Computed values

| Formula | Space group | System | Functional | Remark | Calculated E_gap (HOMO-LUMO) [eV] | Calculated max. energy gap near EF [eV] |
|---|---|---|---|---|---|---|
| La3MnGaS7 | P63, hexagonal | Se replacing S (site 1 of 3), sublattice concentration 1/14 | PBEsol | not the ground state | 0.184 | 0.665 |